DFT results

We ran transition-state theory on r²SCAN+rVV10 on the etch step CCl4(g) → CCl3 (on 2 Al) + Cl (on 1 Al), where the CCl3 is held only through its Cl, with no bond from its C to the surface (CCl4 breaking its C-Cl bond) on clean (10-10) facet of AlN (0.93 nm² supercell) (remark: not checked against measurements) and found that its log10 of the rate constant of crossing the barrier in s⁻¹ (from the adsorbed state, 25 °C) is 8.6, its log10 of the rate constant of crossing the barrier in s⁻¹ (from the adsorbed state, 250 °C) is 10.5 and its log10 of the rate constant of crossing the barrier in s⁻¹ (from the adsorbed state, 600 °C) is 11.5. We ran DD-r²SCAN + one-dimensional multiphonon theory with HSE06 coupling on zinc substituting for magnesium (ZnMg) in magnesia (MgO) (M_tot = 1 μ_B at q = +1, M_tot = 0 μ_B at q = 0) (remark: the carrier changes its orbital on the way; from an extrapolated curve; such values missed their lab check badly, and real capture can be far faster) and found that its direct multiphonon capture cross-section at 300 K (hole capture at charge 0) is 2.3e-16 cm². When a Ga atom (bonded to 4 O; to 5 O without the defect; 2.34 Å from the defect) at an O vacancy holding one H (charge +1; as H on metal; the missing O was bonded to 1 In, 1 Ga and 2 Zn; nearest metals Zn at 1.8 Å, Zn at 1.9 Å, In at 2.2 Å, Ga at 2.3 Å and Zn at 3.4 Å) in amorphous In-Ga-Zn oxide (In:Ga:Zn = 2:1:3) is calculated with r2SCAN meta-GGA (remark: not checked against measurements; a learned potential made the glass; without the cell's charged background, about 0.2 eV higher per unit of positive charge; with the core hole its sign may differ), the initial-state Ga 1s binding-energy shift (relative to its element's mean in the defect-free film) is 0.48 eV and the initial-state Ga 1s binding-energy shift (relative to the same atom without the defect) is 0.41 eV. When the reaction Si-N + HBr → Si-Br + H-N of one molecule with one Si-N bond in amorphous Si4O5N2 network (single reaction site picked for a low TS: breaking bond 1.62 Å, first shell of attacked Si 4 N, first shell of leaving N 2 Si, angle at leaving atom 142°) is calculated with PBE0-D3(BJ) on r²SCAN+rVV10 geometries (remark: barely checked against measurements; a learned potential made the glass; probably about 0.2 eV too low, to judge by coupled cluster on molecules; the highest of 2 saddles; the attacked bond doesn't fully break), the transition-state energy (relative to the free gas and the empty glass) is -0.27 eV and the activation barrier (from the molecule's lowest state beside the bond) is 0.19 eV.